Q: What does Boltzmann equation in r2SCAN+rVV10 give for AgAlTe<sub>2</sub> (space group I-42d, tetragonal)?
A: The ratio of coherence conductivity κ<sub>c</sub> to total lattice thermal conductivity κ<sub>L</sub> at 300 K (BTE with the r2SCAN functional) is 5.74 %, the κ<sub>L</sub> anisotropy (max/min) at 300 K from the r²SCAN phonon BTE is 1.08, the lattice thermal conductivity along the least conductive direction at 300 K (BTE, r2SCAN) is 1.42 W/m·K, the r2SCAN BTE mode-averaged phonon linewidth normalized by frequency at 300 K is 2.73 %, the r2SCAN BTE lattice thermal conductivity at 300 K, averaged over x, y and z is 1.49 W/m·K and the orientationally averaged lattice contribution to the thermal conductivity for a crystallite size of 20 nm at 300 K (vdW-corrected r2SCAN) is 0.644 W/m·K.

Q: What does Boltzmann equation in r2SCAN give for Nd3NSe3 (space group Pnma)?
A: The ratio of coherence conductivity κ<sub>c</sub> to total lattice thermal conductivity κ<sub>L</sub> at 300 K (BTE with the r2SCAN functional) is 8.43 %, the κ<sub>L</sub> anisotropy (max/min) at 300 K from the r²SCAN phonon BTE is 3.18, the lattice thermal conductivity along the least conductive direction at 300 K (BTE, r2SCAN) is 0.95 W/m·K, the r2SCAN BTE mode-averaged phonon linewidth normalized by frequency at 300 K is 1.39 % and the Tr(κ<sub>L</sub>)/3 (r2SCAN, T = 300 K) is 1.79 W/m·K.